rev-vdW-DF2 run on N in place of one Zr atom 4.3 Å below the Si-terminated ZrSi2(021) surface, axes c < a < b, N relaxes off the site finished: Δz of N from the topmost clean-surface atoms (positive outward) = -2.90 Å, distance of N from the ideal lattice position = 1.81 Å, nearest-neighbor N–Si distance = 1.81 Å, nearest-neighbor N–Zr distance = 2.20 Å, Bader charge on N = -2.15 e, maximum host-atom displacement Δr_max = 0.40 Å
transition-state theory on CCSD(T)//PBE0-D3(BJ) run on gas-phase reaction SnMe3(nBu) → SnHMe3 + C4H8, C4H8: 1-butene (remark: not checked against measurements) finished: lg(k∞/s⁻¹) at T = 200 °C = -22.1, lg(k∞/s⁻¹) at T = 300 °C = -15.9, lg(k∞/s⁻¹) at T = 400 °C = -11.5
r²SCAN run on monoclinic Al7 Ga1 N8 in Cm, #8, tin at the aluminum position (Sn_{Al}), an ordered alloy, on the 4b site with 4 N neighbours at a mean 1.89 Å (remark: this charge state isn't settled) finished: nearest-neighbour distance d_NN of Sn (neighbour: N), charge 0 = 2.10 Å, off-center displacement of Sn (charge state 0) = 0.15 Å, nearest-neighbour distance d_NN of Sn (neighbour: N), charge -1 = 2.14 Å, off-center displacement of Sn (charge state -1) = 0.11 Å
HSE run on regular O atom (as a self-trapping site) near the interface of amorphous HfO2 on amorphous SiO2, 0.3 Å into the amorphous HfO2 from interface 1, at a site bonded to 1 Hf + 1 Si (remark: one site in one model; shallow levels aren't counted) finished: lowest-formation-energy charge state across the whole amorphous HfO2 band gap = 0.00 e
harmonic transition-state theory on r²SCAN+rVV10//rev-vdW-DF2 run on reaction Mo((CH3)3CNH2)((CH3)3CN)N* → Mo((CH3)3CN)N* + (CH3)3CNH2* on Mo/N-terminated β-Mo2N(001) (remark: the same calculation in rev-vdW-DF2 missed its lab check on barriers; the program warned about an electronic state) finished: log10(k_rev/s⁻¹) at 300 °C, per site at unit coverages = 3.7
HSE run on cubic zinc selenide, iron at an interstitial site (Fe_{i}) (remark: a lower state may be missing; a further charge may be stable; this method missed its lab check) finished: highest stable charge state = 2 e, lowest stable charge state = 0.00 e
RPBE ΔSCF on r²SCAN+rVV10 geometries run on clean NiSi(010) slab (Miller indices referred to the Pnma cell with b shortest), C atom (bonded to 2 H, N and C; one of 2 alike) of intact adsorbed HNEt2, coverage 0.89 per nm² (remark: its lab check passed, but had no case like this; the thin slab distorts; the surface is metastable, as it has a lower form) finished: C 1s BE (vs. E_F, one-point calibration to experiment) = 286.28 eV
r²SCAN run on copper on Al sites in the Al3Sc(111) / N-terminated TiN(111) coincidence interface, one solute atom per 0.87 nm², matched at 1:4 surface cells, rotated by 0°, TiN strained by -3.4% and -3.4% (remark: this method missed its lab check; an idealized interface, with no sites tried inside the TiN; the conductor would break within itself first) finished: Δ(2γ_int) per solute atom in the Rice-Wang model, solute on the Al3Sc fracture surface (negative = embrittling) = 0.40 eV, change in Griffith work of interfacial separation due to the solute, per unit area, solute on the Al3Sc free surface after cleavage = 0.07 J/m^2